DFT results

At the HSE06 (partly with r2SCAN force constants) + T-matrix and Boltzmann transport level, an As substitutional on N in β-Si₃N₄ [P6₃/m] (6h N site, -2 charge state, off-site relaxed As, carrier–phonon scattering neglected, isotropic average) (remark: the same calculation in r2SCAN missed its lab check on dopants that give free carriers; the defect's scattering is probably a little low; may not be converged in the phonon mesh; rough, as it's largely extrapolated to long waves; this method makes the pure crystal's conductivity far too high) shows a lattice thermal conductivity at 300 K for a defect concentration of 1 × 10²¹ cm⁻³ of 23.5 W/mK.